First-principles data

IrRhCo$_{2}$ (space group P3m1) was studied in SevenNet-l3i5 (machine-learned potential), where its cell volume per atom equals 13 A^3/atom.